Calculated properties

With r2SCAN+rVV10, we obtain for a (111) superlattice of rock-salt MgO and BeO (5 and 1 cation planes in turn, stress-free) (remark: not checked against measurements) an energy relative to 0.833 rock-salt MgO + 0.167 wurtzite BeO of 148.1 meV per formula unit.